Simulation summary

prereaction complex for SiCl3(CH2CH2CH3)(g) + Si(O)(OSiH3)3(g) → SiCl3(CH2CHCH3)(g) + Si(OH)(OSiH3)3(g), doublet; second reactant: a molecular model of a non-bridging oxygen, which is an Si-O radical; surface modeled: silica by PBE0-D3(BJ)//ωB97X-D3(BJ) (remark: not checked against measurements) -> H(298 K) − ΣH(free reactants, 298 K) -26.2 kJ/mol
reactant complex of the gas-phase abstraction Ru(chd)(CO)3 + H → Ru(cyclo[CH2CHCHCHCHCH])(CO)3 + H2, doublet; chd: 1,3-cyclohexadiene by PBE0-D3(BJ)//ωB97X-D3(BJ) (remark: not checked against measurements) -> H(298 K) − ΣH(free reactants, 298 K) -87.2 kJ/mol
pre-reaction complex of the gas-phase oxidative addition RhCl(PF3)2 + CH3OH → RhH(CH3O)Cl(PF3)2, singlet by r²SCAN-D4//ωB97X-D3(BJ) (remark: not checked against measurements) -> H(298 K) − ΣH(free reactants, 298 K) -114.4 kJ/mol
CH3C(O)OH···cyclo[OSiH2OSiH2] reactant complex leading to CH3C(O)OSiH2OSiH2OH in the gas phase, singlet; second reactant: a molecular model of a siloxane ring of two Si; surface modeled: silica by PW6B95-D3(BJ)//ωB97X-D3(BJ) (remark: not checked against measurements) -> H(298 K) − ΣH(free reactants, 298 K) -54.8 kJ/mol
intermediate in the gas-phase exchange of ligands between HfF4 and AlH3 to give HfHF3 and AlH2F, singlet, with both the old and the new bonds by PBE0-D3(BJ)//ωB97X-D3(BJ) (remark: not checked against measurements) -> H(298 K) − ΣH(free reactants, 298 K) -108.6 kJ/mol
reactant complex of the gas-phase ligand exchange Ir(EtCp)(cod) + Al(CH3)3 → Ir(CH3)(cod) + Al(EtCp)(CH3)2, singlet; cod: 1,5-cyclooctadiene by ωB97M-V//ωB97X-D3(BJ) (remark: not checked against measurements) -> H(298 K) − ΣH(free reactants, 298 K) -37.6 kJ/mol
post-reaction complex for the gas-phase ligand metathesis Ta(CH3O)5 + AlH3 → TaH(CH3O)4 + AlH2(CH3O), singlet by PW6B95-D3(BJ)//ωB97X-D3(BJ) (remark: not checked against measurements) -> H(298 K) − ΣH(free reactants, 298 K) -191.7 kJ/mol
post-reaction complex for the gas-phase ligand metathesis TiF4 + SiH(CH3)3 → TiHF3 + SiF(CH3)3, singlet by r²SCAN-D4//ωB97X-D3(BJ) (remark: not checked against measurements) -> H(298 K) − ΣH(free reactants, 298 K) 15.6 kJ/mol
the reactant complex of the gas-phase abstraction Ru(PhEt)(chd) + H → Ru(cyclo[C(CH2CH2)CHCHCHCHCH])(chd) + H2, doublet; PhEt: ethylbenzene, chd: 1,3-cyclohexadiene by PW6B95-D3(BJ)//ωB97X-D3(BJ) (remark: not checked against measurements) -> H(298 K) − ΣH(free reactants, 298 K) -1.8 kJ/mol
reactant complex of the gas-phase ligand exchange Cu(dmap)2 + SiH2Cl2 → Cu(dmap)Cl + SiH2ClOCH(CH2N(CH3)2)(CH3), doublet; dmap: 1-dimethylamino-2-propoxide by r²SCAN-D4//ωB97X-D3(BJ) (remark: not checked against measurements) -> H(298 K) − ΣH(free reactants, 298 K) -58.9 kJ/mol
pre-reaction complex of the gas-phase ligand exchange MoBr4 + AlH(CH3)2 → MoHBr3 + Al(CH3)2Br, triplet by PW6B95-D3(BJ)//ωB97X-D3(BJ) (remark: not checked against measurements) -> H(298 K) − ΣH(free reactants, 298 K) -44.8 kJ/mol
product complex of the gas-phase reaction Si(CH3)3(NHSi(CH3)3) + Si(OH)(OSiH3)3 → Si(CH3)3(OSi(OSiH3)3) + Si(CH3)3(NH2), singlet; second reactant: a molecular model of a lone silanol; surface modeled: silica by ωB97M-V//ωB97X-D3(BJ) (remark: not checked against measurements) -> H(298 K) − ΣH(free reactants, 298 K) -90.9 kJ/mol